We ran r²SCAN+SOC on a neutral interstitial H atom (H(i)) in Y5SbBi4 (Immm) (relative to the pure elements, supercell of 30 atoms) (remark: doubtful: it includes the strain energy of another functional's geometry) and found that its ΔEf is 0.85 eV.
We ran r2SCAN meta-GGA on a neutral Ag vacancy (8-fold site) in Mg5Ag4Cu (P4/mmm) (40-atom cell, from the pure elements) and found that its ΔEf is 0.81 eV.
We ran SevenNet-l3i5+D3(BJ) (machine-learned potential) on a neutral S monovacancy (VS) (site 2 of 2) in Cd4SSe3 (P3m1) (relative to the pure elements, supercell of 48 atoms) and found that its ΔEf is 2.84 eV.
We ran PET-OMat-S (machine-learned potential) on a neutral Ag monovacancy (VAg) in SrLaAg2Ge2 (P-3m1) (relative to the pure elements, supercell of 24 atoms) and found that its ΔEf is 1.05 eV.
When a neutral Ca monovacancy (VCa) (12-fold site) in Ca4Ir (Pm-3m) (40-site supercell, μ_Ca at the Ca-rich limit) is calculated with HSE06 hybrid DFT (remark: doubtful: it includes the strain energy of another functional's geometry), the ΔEf is 0.30 eV.
When a neutral Sb monovacancy (VSb) in In3AlAs3Sb (Pmm2) (relative to the pure elements, supercell of 32 atoms) is calculated with BEEF-vdW (remark: doubtful: it includes the strain energy of another functional's geometry), the ΔEf is 2.29 eV.
When a neutral Mo antisite on the Ge site (MoGe) (site 3 of 3) in Mo4Ge3Si5 (P4mm) (relative to the pure elements, supercell of 48 atoms) is calculated with MACE-MPA-0 (machine-learned potential), the ΔEf is 1.40 eV.
When a neutral Pd antisite on the Pt site (PdPt) in PtPd2Ni5 (Pmm2) (relative to the pure elements, supercell of 32 atoms) is calculated with r2SCAN meta-GGA, the ΔEf is 0.32 eV.
We ran r²SCAN+rVV10 on a neutral Se interstitial in AgInSe2O8 (C2/m) (36-atom cell, from the pure elements) and found that its ΔEf is 1.50 eV.
We ran PBEsol+D3(BJ) on a neutral Sr interstitial in SrAg2Te2 (P-3m1) (45-atom cell, from the pure elements) (remark: doubtful: it includes the strain energy of another functional's geometry) and found that its ΔEf is -0.61 eV.
We ran DFT (PBEsol) on a neutral N vacancy (next to 2 Hf and 4 Zr) in HfZr3N2 (P-3m1) (36-atom cell, from the pure elements) and found that its ΔEf is 4.05 eV.
When a neutral Se vacancy (site 1 of 4) in SnPtSe4 (P-3m1) (48-atom cell, from the pure elements) is calculated with DFT-LDA (remark: doubtful: it includes the strain energy of another functional's geometry), the ΔEf is 2.38 eV.
We ran r2SCAN meta-GGA on a neutral interstitial Cu atom (Cu(i)) in Sr6N2OF3 (C2/m) (relative to the pure elements, supercell of 36 atoms) and found that its ΔEf is 2.37 eV.
We ran r²SCAN+SOC on a neutral Sb monovacancy (VSb) (next to 10 Ti) in Ti10PdSb5 (C2) (relative to the pure elements, supercell of 32 atoms) (remark: doubtful: it includes the strain energy of another functional's geometry) and found that its ΔEf is 4.27 eV.
We ran r²SCAN+rVV10 on a neutral Ru vacancy in MgVRu2 (P4/mmm) (32-atom cell, from the pure elements) and found that its ΔEf is 2.03 eV.
We ran r2SCAN meta-GGA on a neutral In vacancy in Sc4IrCu2In (R-3m) (32-atom cell, from the pure elements) and found that its ΔEf is 1.89 eV.
When a neutral interstitial Xe atom (Xe(i)) in Sr4SbP2 (I-42d) (relative to the pure elements, supercell of 28 atoms) is calculated with MACE-MPA-0 (machine-learned potential) (remark: doubtful: the cells may differ in a second way, such as a distortion that only some of them made, so their differences needn't come from the stated change), the ΔEf is -0.34 eV.
When a neutral Ga monovacancy (VGa) (14-fold site) in Lu5Ga3O (Fmmm) (relative to the pure elements, supercell of 36 atoms) is calculated with rev-vdW-DF2 (remark: doubtful: it includes the strain energy of another functional's geometry), the ΔEf is 3.30 eV.
When a neutral S monovacancy (VS) in BiSO (I4/mmm) (relative to the pure elements, supercell of 30 atoms) is calculated with HSE06 hybrid DFT (remark: doubtful: it includes the strain energy of another functional's geometry), the ΔEf is 0.45 eV.
We ran r²SCAN+rVV10 on a neutral N interstitial in Mo2NiAl9 (P1) (36-atom cell, from the pure elements) and found that its ΔEf is -0.19 eV.
When a neutral O vacancy in SnGeSiO6 (P312) (27-atom cell, from the pure elements) is calculated with MACE-MPA-0+D3(BJ) (machine-learned potential), the ΔEf is 5.01 eV.
When a neutral Pt monovacancy (VPt) (site 2 of 4) in Sc2TiPt9 (P4/mmm) (relative to the pure elements, supercell of 24 atoms) is calculated with DFT (PBEsol), the ΔEf is 2.00 eV.
We ran DFT (PBEsol) on a neutral Nb monovacancy (VNb) (site 1 of 3) in LiNb4O6 (Pmmm) (relative to the pure elements, supercell of 33 atoms) and found that its ΔEf is 2.82 eV.
When a neutral K vacancy in K2FeCuC6N6 (P-1) (32-atom cell, from the pure elements) is calculated with MS0 (remark: doubtful: it includes the strain energy of another functional's geometry), the ΔEf is 4.22 eV.
We ran r²SCAN+D3(BJ)-ATM on a neutral As vacancy (site 1 of 3) in Y6PAs5 (C2/m) (36-atom cell, from the pure elements) and found that its ΔEf is 3.80 eV.
When a neutral Pt-on-Sn antisite in MgPt6Sn (P4/mmm) (32-atom cell, from the pure elements) is calculated with mBEEF (remark: doubtful: it includes the strain energy of another functional's geometry), the ΔEf is 2.59 eV.
When a neutral O interstitial in Ti5Ta2Pd (Fmm2) (32-atom cell, from the pure elements) is calculated with DFT (PBEsol), the ΔEf is -5.34 eV.
When a neutral interstitial C atom (C(i)) in ZrGe (Cmcm) (24-site supercell, μ_Zr at the Zr-rich limit) is calculated with r2SCAN meta-GGA, the ΔEf is 1.95 eV.
We ran SevenNet-l3i5 (machine-learned potential) on a neutral Y antisite on the Mg site (YMg) (site 2 of 2) in Mg6YTi (P4/mmm) (relative to the pure elements, supercell of 32 atoms) and found that its ΔEf is 0.15 eV.
We ran r2SCAN meta-GGA on a neutral Rh monovacancy (VRh) (site 3 of 3) in Sr8Rh5 (Pm-3m) (26-site supercell, μ_Sr at the Sr-rich limit) and found that its ΔEf is 0.10 eV.
We ran DFT (PBEsol) on a neutral Zr monovacancy (VZr) in ZrRuP (P31m) (relative to the pure elements, supercell of 27 atoms) and found that its ΔEf is 3.38 eV.
We ran r2SCAN meta-GGA on a neutral Ti monovacancy (VTi) in Ti3Ga2N (P4132) (relative to the pure elements, supercell of 24 atoms) and found that its ΔEf is 2.80 eV.